| Crystal | Symmetry | Theory | Transverse sound velocity v_t of the polycrystalline aggregate [km s⁻¹] | θ_D from elastic constants [K] |
|---|---|---|---|---|
| TiSiO4 | Cmmm, orthorhombic | GGA-PBE | 5.837 | 915.1 |